A Zn atom (bonded to 4 O and 1 H; to 4 O without the defect; 1.97 Å from the defect) at interstitial H (charge -1; as H on metal; nearest metals Zn at 1.8 Å, Zn at 2.0 Å, Ga at 2.0 Å, Ga at 2.8 Å and Zn at 3.1 Å) in a-InGaZnO4 model prepared by cooling at 3 K/ps was studied in HSE06 on r2SCAN geometries (remark: such values missed their lab check; a learned potential made the glass; usually not the lowest form at this charge; the sign means little, as η is near 1), where its quadrupole coupling C_Q of ⁶⁷Zn equals 21.2 MHz.